Compound  Symmetry  System  Method  Remark  Full width at half maximum of the emission band at 0 K for hole capture at charge +2 [eV]
monoclinic hafnium(IV) oxide  P2₁/c, no. 14  Ti interstitial, net spin 1 μB at charge +3 and 0 μB at charge +2  HISS  the spin is unsure; a lower electronic state was found; the host also self-traps holes; such values missed their lab check  0.49